Computed values

tetragonal K2C2 [I4_1/acd, tetragonal]
functional: r2SCAN meta-GGA
in-plane electron effective mass m*ab: 0.95 m_0
me* along c: 3.3 m_0